Calculated properties

In2Al2P3Sb (R3m), -2% biaxial strain in the (11-20) plane; r²SCAN; volume 24.4 Å³ per atom
rhombohedral CdPb₄S₄Se (R3m); GW (G0W0@r2SCAN); calculated smallest direct gap 0.943 eV
trigonal Co₇Ni₂ (P-31m); MEAM (force field); elastic constant C44 79.05 GPa; Poisson's ratio (Hill average) 0.313; longitudinal speed of sound in a polycrystal 6.044 km/s; transverse speed of sound in a polycrystal 3.151 km/s; elastic Debye temperature 471.6 K
hexagonal Ni₃AuIn₂ (P6/mmm), -2.4% biaxial strain in the (0001) plane, other dimensions held; r²SCAN; mean distance to the nearest neighbour 2.546 Å; shortest distance from Au to its first shell of neighbours 2.509 Å; longest distance from Au to its first shell of neighbours 2.509 Å
AgCuIn2S4 (P1); HSEsol (remark: doubtful: it includes the strain energy of another functional's geometry); energy relative to the I-42m order 39.06 meV/atom
orthorhombic ScMnSe₃ (Pnma); HSE; largest spin moment on one atom 4.137 μB
orthorhombic Ca₂TaO₃ (Immm), at 8 GPa; r²SCAN; density of states within about 0.2 eV of the Fermi level 0.367 states/eV per atom
orthorhombic Ba₂Ru₂AsPF₂ (Imma); sX-LDA; calculated band gap 0.00 eV
monoclinic La₃AsS₃ (P2₁/m), +0.8% uniaxial strain along [001]; SCAN0; calculated band gap 1.72 eV
Hf4Fe3Co (P4/mmm); MACE-MPA-0 (machine-learned potential); shear modulus (Hill average) 78.77 GPa; Young's modulus (Hill average) 200.0 GPa; elastic constant C11 263.7 GPa; elastic constant C12 88.91 GPa; elastic constant C13 85.70 GPa; elastic constant C33 252.6 GPa
tetragonal Cs₂CuAuC₄ (P4/mmm); PET-MAD-S 1.6+D3(BJ) (machine-learned potential); lowest optical phonon at the zone centre (negative if imaginary) 15.94 cm⁻¹
Al2Si2O7 (Fd-3m); GGA-PBEsol; energy of formation -2.75 eV per atom [lab value: Al2Si2O7 (phase not stated): formation enthalpy = -767.5 kcal/mol (298 K)]
rhombohedral Ta₇Pd₆ (R-3m); MACE-MPA-0 (machine-learned potential) (remark: without LO-TO splitting); top optical phonon 316 cm⁻¹
NiAs-type BaO; GGA-PBEsol; shear modulus (Hill average) 30.69 GPa; Young's modulus (Hill average) 81.22 GPa; elastic constant C11 116.2 GPa; elastic constant C12 66.80 GPa; elastic constant C13 38.42 GPa [lab value: BaO (rock salt, Fm-3m): shear modulus = 36.7 GPa (280 K, adiabatic, Hill average of single-crystal constants, ultrasonic pulse)]
monoclinic Hf₂Zr₂Se₇Te (Cm), at 3 GPa; HSE06+D3(BJ); volume 22.9 Å³ per atom
monoclinic Fe₂TeSeS₂ (Pm); GGA-PBEsol; energy of formation -0.43 eV per atom